Calculated properties

ZrMoO5 [C2/c] was studied in HSE06, where its calculated lowest direct bandgap equals 3.68 eV, its calculated energy gap including spin-orbit interaction equals 3.64 eV, its density equals 3.63 g/cm3 and its decomposition energy ΔE<sub>d</sub> (compound minus competing phases) equals 80 meV atom⁻¹.
Within HSE06, orthorhombic Y<sub>3</sub>VO<sub>6</sub> [Cmc2<sub>1</sub>] is found to have a calculated lowest direct bandgap of 3.08 eV.
orthorhombic SbO(PO<sub>4</sub>) [P2<sub>1</sub>2<sub>1</sub>2<sub>1</sub>] was studied in HSE06, where its calculated lowest direct bandgap equals 4.65 eV.
Within HSE06, ZnSnF4 [Cmc21] is found to have a calculated lowest direct bandgap of 5.53 eV.
In2Ta3Cl9 [C2/m] was studied in HSE06, where its calculated lowest direct bandgap equals 1.86 eV.
Within HSE06, tetragonal Sc<sub>2</sub>WO<sub>6</sub> [P4<sub>2</sub>/mnm] is found to have a calculated lowest direct bandgap of 3.95 eV.
Within HSE06, tetragonal CaSiP<sub>2</sub> [I-42d] is found to have a calculated lowest direct bandgap of 2.16 eV.
orthorhombic Na<sub>2</sub>PbBr<sub>4</sub> [Cmmm] was studied in HSEsol, where its calculated lowest direct bandgap equals 4.15 eV, its calculated energy gap including spin-orbit interaction equals 3.47 eV, its density equals 4.36 g/cm3 and its decomposition energy ΔE<sub>d</sub> (compound minus competing phases) equals 15 meV atom⁻¹.
TiSnO4 [P-421m] was studied in r²SCAN+U, where its calculated lowest direct bandgap equals 2.42 eV.
Within HSE06, orthorhombic Sc<sub>3</sub>BO<sub>6</sub> [Cmc2<sub>1</sub>] is found to have a calculated lowest direct bandgap of 5.64 eV.
monoclinic KSc(SO<sub>4</sub>)<sub>2</sub> [C2/m] was studied in HSE06, where its calculated lowest direct bandgap equals 6.50 eV.
Within r²SCAN+U, FeSb2O4 [P42/mbc] is found to have a calculated lowest direct bandgap of 1.60 eV.
rhombohedral AgZn<sub>3</sub>V<sub>4</sub>O<sub>12</sub> [R-3] was studied in r²SCAN+U, where its calculated lowest direct bandgap equals 0.81 eV.
chalcopyrite ZnSnAs<sub>2</sub> was studied in HSE06, where its calculated lowest direct bandgap equals 0.76 eV. Measurements on ZnSnAs2 (I-42d) find a band gap of 0.7 eV.
Within HSEsol, monoclinic LiGaGe<sub>2</sub>Se<sub>6</sub> [Cc] is found to have a calculated lowest direct bandgap of 2.33 eV, a calculated energy gap including spin-orbit interaction of 2.26 eV, a density of 4.43 g/cm3 and a decomposition energy ΔE<sub>d</sub> (compound minus competing phases) of 9 meV atom⁻¹. In the lab, LiGaGe2Se6 (Fdd2) shows a band gap of 2.64 eV. In the lab, LiGaGe2Se6 (orthorhombic, Fdd2) shows a density of 4.384 g/cm³ (93 K, X-ray density).
Within r²SCAN+U, monoclinic SrSCl [C2/m] is found to have a calculated lowest direct bandgap of 2.01 eV.
trigonal Ca<sub>2</sub>Sb<sub>2</sub>Te<sub>5</sub> [P-3m1] was studied in HSE06, where its calculated lowest direct bandgap equals 0.94 eV.
N-melilite (Y<sub>2</sub>Si<sub>3</sub>O<sub>3</sub>N<sub>4</sub>) was studied in HSE06, where its calculated lowest direct bandgap equals 4.79 eV and its calculated energy gap including spin-orbit interaction equals 4.10 eV.
Within HSE06, cubic AcGaO<sub>3</sub> [Pm-3m] is found to have a calculated lowest direct bandgap of 5.13 eV, a density of 9.40 g/cm3 and a decomposition energy ΔE<sub>d</sub> (compound minus competing phases) of -5 meV atom⁻¹.
Within HSE06, orthorhombic BaAgBiSe<sub>3</sub> [Cmcm] is found to have a calculated lowest direct bandgap of 2.03 eV, a density of 6.83 g/cm3 and a decomposition energy ΔE<sub>d</sub> (compound minus competing phases) of 6 meV atom⁻¹.
monoclinic HfS<sub>2</sub>I<sub>2</sub> [C2/m] was studied in HSE06, where its calculated lowest direct bandgap equals 2.46 eV.
Within r²SCANh, rhombohedral Ba<sub>3</sub>W<sub>2</sub>O<sub>9</sub> [R-3c] is found to have a calculated lowest direct bandgap of 4.89 eV, a calculated energy gap including spin-orbit interaction of 4.78 eV, a density of 7.39 g/cm3 and a decomposition energy ΔE<sub>d</sub> (compound minus competing phases) of -1 meV atom⁻¹.
rhombohedral YCr(BO<sub>3</sub>)<sub>2</sub> [R-3] was studied in HSE06, where its calculated lowest direct bandgap equals 5.16 eV and its calculated energy gap including spin-orbit interaction equals 5.16 eV.
monoclinic MoOF<sub>3</sub> [P2<sub>1</sub>/c] was studied in HSEsol, where its calculated lowest direct bandgap equals 3.30 eV, its calculated energy gap including spin-orbit interaction equals 3.08 eV, its density equals 3.87 g/cm3 and its decomposition energy ΔE<sub>d</sub> (compound minus competing phases) equals 1 meV atom⁻¹.
Within r²SCAN+U, Ti2V4O9 [P-3c1] is found to have a calculated lowest direct bandgap of 0.99 eV.
tetragonal LaAgOSe [P4/nmm] was studied in HSE06, where its calculated lowest direct bandgap equals 2.18 eV.
Within r²SCAN+rVV10, MgZnTe2 [P-4m2] is found to have a calculated lowest direct bandgap of 2.11 eV.
monoclinic Na<sub>2</sub>BeSiO<sub>4</sub> [P2<sub>1</sub>/c] was studied in HSE06, where its calculated lowest direct bandgap equals 6.66 eV.
Within HSE06, trigonal Li<sub>2</sub>TeCl<sub>6</sub> [P-31m] is found to have a calculated lowest direct bandgap of 3.43 eV.
Within HSE06, rhombohedral Zn<sub>3</sub>Al<sub>2</sub>S<sub>6</sub> [R3] is found to have a calculated lowest direct bandgap of 3.85 eV.
Within HSE06, Ce2ThO6 [Immm] is found to have a calculated lowest direct bandgap of 3.55 eV.
rhombohedral Cs<sub>4</sub>KLiGa<sub>2</sub>F<sub>12</sub> [R-3m] was studied in HSE06, where its calculated lowest direct bandgap equals 8.69 eV and its calculated energy gap including spin-orbit interaction equals 8.68 eV.